clean W(110) surface versus an a-SiO₂ surface with 4.1 OH groups per nm², initial uptake of HfCl4 after the inhibitor 1-hexene (100 Pa; a layer with a one-molecule gap in each cell wherever it stays), precursor at 10 Pa by transition-state theory on rev-vdW-DF2//r2SCAN+rVV10 (no better than guessing on published processes) (remark: this method missed its lab check on sticking probabilities; first steps on ideal surfaces, not a film's selectivity; one patch of a glass that a learned potential made; the limits are for a further step that takes 1 s or no time; the slab has a lower form; this approach missed its lab check on selectivity; uptake on SiO2 is rough; uptake on W(110) is rough) => log10 uptake-rate ratio, W(110) over SiO₂, at 150 °C (lower bound) -2.9, log10 uptake-rate ratio, W(110) over SiO₂, at 250 °C (lower bound) -5.4, log10 uptake-rate ratio, W(110) over SiO₂, at 350 °C (lower bound) -6.7, maximum log10 ratio of uptake rates, W(110) over SiO₂, at 150 °C (upper bound) -1.5, maximum log10 ratio of uptake rates, W(110) over SiO₂, at 250 °C (upper bound) -1.6, maximum log10 ratio of uptake rates, W(110) over SiO₂, at 350 °C (upper bound) -1.4